r2SCAN+rVV10 run on otherwise H-saturated Si(110) surface, gain peak (mostly the Si-H stretch of SiH bonded to three Si; the lower in wavenumber of 2 such) in the infrared difference spectrum (after less before, reacting groups only, field normal to the surface, 20 cm-1 line width) of the step Ga(CH3)3(g) → Ga(CH3)2* + CH3* (at two bonded surface atoms (bare Si and bare Si)), computational cell 1.3 nm² in area (remark: not checked against measurements; the product may have lower forms) finished: height-matched single-line IR intensity gained per simulation cell = 12 km/mol